DFT results

When Pd4Ni [R-3m] is calculated with r²SCAN+rVV10, the density of states within about 0.4 eV of the Fermi level is 0.986 states/eV per atom, the spin polarisation near the Fermi level is -35.25 % and the largest spin moment on one atom is 1.129 μB.